Calculations on Cr at infinite dilution in B2 YRh with r2SCAN yield a heat of solution of Cr on Y's site of 0.84 eV, a heat of solution of Cr on Y's site at saturation of 0.84 eV, a change of volume by one atom of Cr on Y's site of -11.8 Å³ and a binding energy of Cr on Y's site with a vacancy of 0.15 eV.